Simulation summary

Crystal	Symmetry	Case	Method	Result
Y2O2IBr	R3m	-	r2SCAN+rVV10	formation energy -3.1 eV per atom
RuCu2AlSi	Cmcm	-	r2SCAN	magnetic moment 0.0 μB per atom
MoYGe	P4/nmm, #129	-	r2SCAN	theoretical density 7.16 g cm⁻³; atomization energy per atom 5.09 eV per atom; DOS at E_F 0.58 per eV per atom
NiAcGe3	I4mm, #107	-	r2SCAN	ρ(300 K) for 8 nm × 8 nm wire from r2SCAN 24.8 uOhm cm
NaLuSe2O8	C2/m, #12	-	HSE06, of the electrons alone, at long wavelengths	linear birefringence 0.043; refractive index (RI) 1.582
CuAg2BaTe3	C2/m, #12	-	PBEsol	net transport spin polarization along the majority-spin direction 0.0 %
orthorhombic CdCu2GeS4	-	-	r2SCAN	electron effective mass m* 0.17 m₀
AlNb2O2(PO4)3	P1	-	r2SCAN	static k value 6
Yb2InSn2	P4bm	-	r2SCAN	magnetic moment 0.0 μB per atom
CuZrHf	Ima2, #46	-	PBEsol with the coupling to phonons	electronic specific heat coefficient γ 26.52 mJ/(mol K²)
ScCl2	P-3m1, #164	-	PBEsol	theoretical density 2.78 g cm⁻³; DOS at E_F 0.54 per eV per atom
In2PbS4	Pnma, #62	-	r2SCAN	largest principal effective mass of holes 2.45 m₀; energy separation to the next band at the valence band maximum 0.30 eV; minimum interband spacing to the next-higher band over near-edge electron states 0.00 eV; minimum splitting between the top two valence bands near the VBM 0.00 eV; magnitude of the exchange splitting of the conduction band edge 0.00 eV; abs(E_v↑ − E_v↓) 0.00 eV
Ca4Bi2Te3Br2	P-3m1	-	optB86b-vdW	formation energy -1.5 eV per atom
Sr3OI3Br	P-1	temperature: 300	Boltzmann equation in PET-MAD, on a structure that the potential relaxed and DFT didn't	coherence fraction κ_C/κ_L at 300 K (MLIP, BTE) 45 %; 4ph share of the total scattering rate of heat-carrying phonons at 300 K (phonon BTE with an ML potential) 11 %; phonon mean-free-path at a normalised accumulated thermal conductivity of 0.5 at 300 K (Peierls–Boltzmann equation, ML interatomic potential) 2.7 nm
NbPbSe2	P-6m2, #187	-	r2SCAN	r2SCAN electron-phonon resistivity at 300 K in the lowest-resistivity direction 39.55 uOhm cm; resistivity anisotropy ρ_max/ρ_min (r2SCAN) 2.77; electrical resistivity due to phonon scattering at 77 K, calculated with Ziman's formula and the r2SCAN functional 10.28 uOhm cm; phonon-limited temperature coefficient of resistivity α (r2SCAN, 300 K) 0.349 % per K; electron transport lifetime τ_tr at 300 K (Drude model, r2SCAN) 5.5 fs; r2SCAN plasma frequency 4.22 eV
Be	P63/mmc	-	r2SCAN	highest zone-centre vibrational wavenumber excluding the longitudinal-optical (LO) shift 981 cm-1; lowest optical phonon frequency 240 cm-1; root mean square phonon frequency ω_rms 524 cm-1